DFT results

The reaction O-Sn(OMe)3* + H2O → O-Sn(OH)(OMe)2* + MeOH (co-reactant's ligand exchange; following O-H* + Sn(OMe)4 → O-Sn(OMe)3* + MeOH; the grafted Sn is bonded to one O and one OH of the surface) on OH-terminated amorphous InGaZnO4 (6.9 OH/nm²) (1.16 nm² cell) was studied in rev-vdW-DF2//r2SCAN+rVV10 (remark: r2SCAN+rVV10 missed its lab check on barriers; a higher saddle may lie on the way; one patch of a glass that a learned potential made; the barrier may be largely the molecule's release from another site), where its activation energy with respect to the adsorbed reactant equals 0.95 eV, its saddle-point energy relative to the separated reactants equals -0.04 eV, its reverse activation barrier measured from the adsorbed final state equals 0.55 eV and its overall energy barrier including desorption (largest rise from any state to a later one) equals 1.19 eV.
Within transition-state theory on optB88-vdW//r2SCAN+rVV10, the reaction O-H* + Ru(PhEt)(Et-chd) → O-Ru(Et-chd)(PhEt·H)* (Ru(PhEt)(Et-chd) = (1-ethyl-1,4-cyclohexadiene)(ethylbenzene)ruthenium) on a-SiO2 with a surface OH coverage of 4.1 per nm² (1.45 nm² cell, gas at 10 Pa) (remark: r2SCAN+rVV10 missed its lab check on sticking probabilities; a lower path may exist; an approximate top, which may be no true saddle; one patch of a glass that a learned potential made; the adsorbed and transition states count from slightly different forms of the surface; the slab has a lower form; with estimated vibrations) is found to have a log10 of the forward rate constant from the adsorbed state (s⁻¹) at 250 °C of 1.3.